DFT results

derived from HSE06, and from the study of self-trapping (r2SCAN+rVV10, with the carrier's self-interaction removed), with any spin-orbit correction gives KCa(CO3)F in P-6m2 a theoretical conduction band minimum relative to the small hole polaron level, with any spin-orbit correction to Eg of 4.09 eV.
r2SCAN+rVV10 predicts that Dy4GeTe3 in Cmmm, orthorhombic has a formation enthalpy of -1.54 eV per atom.
r2SCAN+rVV10 predicts that ordered Cs0.75K0.25 in P63/mmc, hexagonal has a bulk modulus of 2 GPa.
r2SCAN gives a (1 0 0) slab of Mn15Ni16Pd in Fm-3m, cubic a specific surface energy of 2.09 J m-2.